DFT results

The reaction Si-Si + H2S → Si-SH + H-Si of one molecule with one Si-Si bond in hydrogenated amorphous silicon (a-Si:H) containing 10% hydrogen (H12Si108 supercell) (at one 2.39 Å bond picked for a low transition state, with the attacked Si bonded to 4 Si, and the leaving Si to 4 Si at angles of 94°, 120° and 124° to the bond) was studied in r2SCAN+rVV10 (remark: this method missed its lab check on reaction energies; a learned potential made the glass; some cells of the glass have a lower form), where its Gibbs free energy of reaction at 25 °C with each gas at 1 bar equals 0.53 eV, its Gibbs free energy of reaction at 400 °C with each gas at 1 bar equals 1.13 eV and its Gibbs free energy of reaction at 900 °C with each gas at 1 bar equals 1.87 eV. The reaction P-O + HBr → P-Br + H-O of one molecule with one P-O bond in phosphosilicate glass (PSG) with P:Si = 1:8 (Si32P4O74 model) (at one 1.56 Å bond picked as typical, with the attacked P bonded to 4 O, and the leaving O to 1 P and 1 Si at an angle of 127° to the bond) was studied in r2SCAN+rVV10 (remark: this method missed its lab check on reaction energies; the glass is a bond-switching model), where its Gibbs free energy of reaction at 25 °C with each gas at 1 bar equals 1.24 eV, its Gibbs free energy of reaction at 400 °C with each gas at 1 bar equals 1.81 eV and its Gibbs free energy of reaction at 900 °C with each gas at 1 bar equals 2.53 eV. Within r2SCAN+rVV10, the reaction Zn-O + HCl → Zn-Cl + H-O of one molecule with one Zn-O bond in amorphous Zn2SiO4 (at one 1.95 Å bond picked as typical, with the attacked Zn bonded to 4 O, and the leaving O to 1 Si and 2 Zn at angles of 109° and 135° to the bond) (remark: this method missed its lab check on reaction energies; a learned potential made the glass; other bonds change too; the search is unsure in glasses with a metal; the molecule falls apart with no barrier) is found to have a Gibbs free energy of reaction at 25 °C with each gas at 1 bar of 1.31 eV, a Gibbs free energy of reaction at 400 °C with each gas at 1 bar of 1.93 eV and a Gibbs free energy of reaction at 900 °C with each gas at 1 bar of 2.72 eV. Within r2SCAN+rVV10, the reaction P-O + HCl → P-Cl + H-O of one molecule with one P-O bond in borophosphosilicate glass with three B and two P to 14 Si (modelled as Si28B6P4O75) (at one 1.58 Å bond picked for a low product, with the attacked P bonded to 4 O, and the leaving O to 1 P and 1 Si at an angle of 122° to the bond) (remark: this method missed its lab check on reaction energies; the glass is a bond-switching model; other bonds change too; the molecule splits at another bond first) is found to have a Gibbs free energy of reaction at 25 °C with each gas at 1 bar of 0.43 eV, a Gibbs free energy of reaction at 400 °C with each gas at 1 bar of 1.01 eV and a Gibbs free energy of reaction at 900 °C with each gas at 1 bar of 1.74 eV. Within r2SCAN+rVV10, the reaction Ca-O + NH3 → Ca-NH2 + H-O of one molecule with one Ca-O bond in a-CaMgSi2O6 (at one 2.31 Å bond picked for a low transition state and for a low product, with the attacked Ca bonded to 6 O, and the leaving O to 1 Si and 2 Ca at angles of 108° and 132° to the bond) (remark: this method missed its lab check on reaction energies; a learned potential made the glass; other bonds change too; the search is unsure in glasses with a metal; the attacked bond doesn't fully break) is found to have a Gibbs free energy of reaction at 25 °C with each gas at 1 bar of 0.93 eV, a Gibbs free energy of reaction at 400 °C with each gas at 1 bar of 1.58 eV and a Gibbs free energy of reaction at 900 °C with each gas at 1 bar of 2.40 eV. The reaction Si-O + H2S → Si-SH + H-O of one molecule with one Si-O bond in p-OSG (SiCOH) with 2 CH3 per 3 Si (cell composition Si27C18O45H54) (at one 1.62 Å bond picked as typical, with the attacked Si bonded to 3 O and 1 C, and the leaving O to 2 Si at an angle of 141° to the bond) was studied in r2SCAN+rVV10 (remark: this method missed its lab check on reaction energies; the glass is a bond-switching model), where its Gibbs free energy of reaction at 25 °C with each gas at 1 bar equals 1.27 eV, its Gibbs free energy of reaction at 400 °C with each gas at 1 bar equals 1.84 eV and its Gibbs free energy of reaction at 900 °C with each gas at 1 bar equals 2.53 eV. The reaction Si-O + CH3OH → Si-OCH3 + H-O of one molecule with one Si-O bond in SiO2 (amorphous, Si:OH = 6:1, model formula Si36O75H6) (at one 1.62 Å bond picked as typical, with the attacked Si bonded to 4 O, and the leaving O to 2 Si at an angle of 128° to the bond) was studied in r2SCAN+rVV10 (remark: this method missed its lab check on reaction energies; the glass is a bond-switching model), where its Gibbs free energy of reaction at 25 °C with each gas at 1 bar equals 1.22 eV, its Gibbs free energy of reaction at 400 °C with each gas at 1 bar equals 1.93 eV and its Gibbs free energy of reaction at 900 °C with each gas at 1 bar equals 2.83 eV. Within r2SCAN+rVV10, the reaction Si-O + CH3OH → Si-OCH3 + H-O of one molecule with one Si-O bond in OSG (SiCOH) with one methyl group per three Si atoms (modeled as Si30C10O55H30) (at one 1.62 Å bond picked as typical, with the attacked Si bonded to 4 O, and the leaving O to 2 Si at an angle of 136° to the bond) (remark: this method missed its lab check on reaction energies; the glass is a bond-switching model) is found to have a Gibbs free energy of reaction at 25 °C with each gas at 1 bar of 1.30 eV, a Gibbs free energy of reaction at 400 °C with each gas at 1 bar of 1.96 eV and a Gibbs free energy of reaction at 900 °C with each gas at 1 bar of 2.81 eV. Within r2SCAN+rVV10, the reaction Zr-O + H2S → Zr-SH + H-O of one molecule with one Zr-O bond in amorphous ZrO2 (at one 2.01 Å bond picked for a low transition state, with the attacked Zr bonded to 6 O, and the leaving O to 3 Zr at angles of 99° and 151° to the bond) (remark: this method missed its lab check on reaction energies; a learned potential made the glass; other bonds change too; the search is unsure in glasses with a metal; the attacked bond doesn't fully break) is found to have a Gibbs free energy of reaction at 25 °C with each gas at 1 bar of 0.99 eV, a Gibbs free energy of reaction at 400 °C with each gas at 1 bar of 1.67 eV and a Gibbs free energy of reaction at 900 °C with each gas at 1 bar of 2.53 eV. Within r2SCAN+rVV10, the reaction Ga-O + NH3 → Ga-NH2 + H-O of one molecule with one Ga-O bond in a-InGaZnO4 (at one 2 Å bond picked for a low transition state, with the attacked Ga bonded to 5 O, and the leaving O to 2 Ga and 2 In at angles of 93°, 100° and 121° to the bond) (remark: this method missed its lab check on reaction energies; a learned potential made the glass; other bonds change too; the search is unsure in glasses with a metal; the attacked bond doesn't fully break) is found to have a Gibbs free energy of reaction at 25 °C with each gas at 1 bar of 0.69 eV, a Gibbs free energy of reaction at 400 °C with each gas at 1 bar of 1.31 eV and a Gibbs free energy of reaction at 900 °C with each gas at 1 bar of 2.09 eV. The reaction Ti-O + H2 → Ti-H + H-O of one molecule with one Ti-O bond in amorphous SrTiO3 (at one 1.79 Å bond picked for a low transition state, with the attacked Ti bonded to 5 O, and the leaving O to 1 Ti and 3 Sr at angles of 108°, 119° and 131° to the bond) was studied in r2SCAN+rVV10 (remark: this method missed its lab check on reaction energies; a learned potential made the glass; other bonds change too; the search is unsure in glasses with a metal; reducing the cations instead may be far more favourable; the attacked bond doesn't fully break), where its Gibbs free energy of reaction at 25 °C with each gas at 1 bar equals 0.79 eV, its Gibbs free energy of reaction at 400 °C with each gas at 1 bar equals 1.30 eV and its Gibbs free energy of reaction at 900 °C with each gas at 1 bar equals 1.97 eV. The reaction Si-C + H2S → Si-SH + H-C of one molecule with one Si-C bond in amorphous SiOC (9 at.% C, no H, modeled as Si42C10O64) (at one 1.97 Å bond picked for a low product, with the attacked Si bonded to 3 O and 1 C, and the leaving C to 4 Si at angles of 100°, 110° and 111° to the bond) was studied in r2SCAN+rVV10 (remark: this method missed its lab check on reaction energies; the glass is a bond-switching model), where its Gibbs free energy of reaction at 25 °C with each gas at 1 bar equals -1.38 eV, its Gibbs free energy of reaction at 400 °C with each gas at 1 bar equals -0.77 eV and its Gibbs free energy of reaction at 900 °C with each gas at 1 bar equals 0.01 eV. Within r2SCAN+rVV10, the reaction Si-Si + CH3OH → Si-OCH3 + H-Si of one molecule with one Si-Si bond in hydrogenated amorphous silicon carbide (SiC:H) with 42% H (modelled as Si40C44H60) (at one 2.4 Å bond picked for a low transition state and for a low product, with the attacked Si bonded to 3 C and 1 Si, and the leaving Si to 3 C and 1 Si at angles of 96°, 101° and 118° to the bond) (remark: this method missed its lab check on reaction energies; the glass is a bond-switching model) is found to have a Gibbs free energy of reaction at 25 °C with each gas at 1 bar of 0.20 eV, a Gibbs free energy of reaction at 400 °C with each gas at 1 bar of 0.94 eV and a Gibbs free energy of reaction at 900 °C with each gas at 1 bar of 1.87 eV. Within r2SCAN+rVV10, the reaction Ge-S + NH3 → Ge-NH2 + H-S of one molecule with one Ge-S bond in amorphous GeS2 (at one 2.22 Å bond picked as typical, with the attacked Ge bonded to 4 S, and the leaving S to 2 Ge at an angle of 100° to the bond) (remark: this method missed its lab check on reaction energies; a learned potential made the glass; other bonds change too) is found to have a Gibbs free energy of reaction at 25 °C with each gas at 1 bar of 1.22 eV, a Gibbs free energy of reaction at 400 °C with each gas at 1 bar of 1.77 eV and a Gibbs free energy of reaction at 900 °C with each gas at 1 bar of 2.46 eV.